[DFT (r2SCAN)] orthorhombic MnFe5 (Cmmm, #65): net moment = 2.8 μB per atom
[r2SCAN+U] tetragonal CuMg30NiO32 (P4/mmm, #123): electron density of states mass = 10 m_e, effective density of conduction states at 300 K = 8.3e+20 per cm³, distance to the next conduction band of its spin = 3.18 eV, distance to the conduction bottom of the other spin = 2.51 eV, hole mass = 25 m_e, hole density of states mass = 8.3 m_e
[hybrid DFT (HSE06)] monoclinic RaBi2F8 (C2/m, #12): calculated band gap = 5.7 eV
[DFT (r2SCAN)] tetragonal YSc2AlN (P4/mmm, #123): states at the Fermi level = 0.47 per eV per atom
[DFT (r2SCAN)] monoclinic Ca2Rh2Ga3 (C2/m, #12): states at the Fermi level per eV per atom of its element (Ca 3d) = 0.21, states at the Fermi level per eV per atom of its element (Rh 4d) = 0.32, states at the Fermi level per eV per atom of its element (Ga 4s) = 0.042, states at the Fermi level per eV per atom of its element (Ga 4p) = 0.35
[r2SCAN+rVV10] Ba3Tl4Sb4 (Immm): interband ε2 (3 eV) = 16, interband ε2 (5 eV) = 6.1
[DFT (r2SCAN)] SrIn3Al (I4mm): electrons per atom (filled shells, In 5s) = 1.1, band centre from the Fermi level (filled shells, In 5s) = -5.86 eV, electrons per atom (filled shells, In 5p) = 2.2, band centre from the Fermi level (filled shells, In 5p) = -3.11 eV, electrons per atom (filled shells, Al 3p) = 2.4, band centre from the Fermi level (filled shells, Al 3p) = -3.12 eV
[DFT (r2SCAN)] orthorhombic MgPd8Al2 (Immm, #71): elastic constant (C11) = 218 GPa, elastic constant (C12) = 125 GPa, elastic constant (C13) = 130 GPa, elastic constant (C22) = 204 GPa, elastic constant (C23) = 133 GPa, elastic constant (C33) = 176 GPa
[DFT (r2SCAN)] Sr2PdPt3Al4 (P-4m2) (remark: metallic, and in good metals electrons carry most of the heat): electronic thermal conductivity by Wiedemann Franz at 300 K = 31 W/(m K), bulk over shear modulus = 3.93, longitudinal sound speed = 4.08 km/s, transverse sound speed = 1.78 km/s, mean sound speed = 2.01 km/s, Debye temperature = 221 K, minimum lattice thermal conductivity = 0.58 W/(m K)
[r2SCAN shifted to the HSE06 gap] orthorhombic AgAl(SeO3)2 (Pna2_1, #33): onset of direct absorption at 1 per μm = 5.10 eV, calculated onset above band gap = 0.35 eV, onset of direct absorption at 10 per μm = 5.36 eV, direct absorption at 589 nm = 0.00 per μm, efficiency of an ideal solar cell 0.5 μm thick by direct absorption = 0.0 %
[DFT (r2SCAN)] tetragonal CaRhIrAl2 (P4/nmm, #129): volume = 18 Å³ per atom
[GW (G₀W₀@r2SCAN)] cubic Rb2SeCl6 (Fm-3m, #225): calculated band gap = 4.2 eV